{"formula": "Mg2SSe", "sg": "R-3m", "xc": "DFT (PBEsol)", "theoretical density [g/cm3]": 3.527, "mean distance to the closest neighbouring atom [Å]": 2.641, "a-axis length [Å]": 3.759, "c [Å]": 18.42, "mean bond length between the Mg site and its 6 nearest neighbours [Å]": 2.659}
{"formula": "rock-salt LaAs", "sg": "Fm-3m", "case": "-3% biaxial strain in the (001) plane", "xc": "DFT (PBEsol)", "lowest optical phonon frequency at Γ (imaginary shown as negative) [1/cm]": 101.1}
{"formula": "Na2AuAgZn2", "sg": "P-6m2", "xc": "SevenNet-l3i5 (machine-learned potential)", "remark": "doubtful: it relaxed to a cell whose proportions differ from the given one's by over 8%; without LO-TO splitting", "maximum zone-center phonon frequency (no LO-TO splitting) [1/cm]": 234}
{"formula": "orthorhombic Ca2Si", "sg": "Pnma", "case": "uniaxial [010] strain of -2%", "xc": "DFT (PBEsol)", "remark": "doubtful: the gap is so narrow that the bands may be inverted", "harmonic average of the effective mass of holes over crystal directions [m_0]": 0.435}